Calculated properties

Compound & Space group & Theory & Result \\
\hline
Au$_{2}$SCl$_{2}$ & P-1, no. 2 & r²SCAN+rVV10 & nearest-neighbour bond length d(Au–S) 2.32 Å; nearest-neighbour bond length d(Au–Cl) 2.35 Å \\
Y$_{4}$Fe$_{3}$IrSi$_{4}$ & P-4m2, no. 115 & r²SCAN & nearest-neighbour bond length d(Fe–Si) 2.39 Å; nearest-neighbour bond length d(Ir–Si) 2.39 Å; nearest-neighbour bond length d(Y–Fe) 2.96 Å; nearest-neighbour bond length d(Y–Si) 2.99 Å \\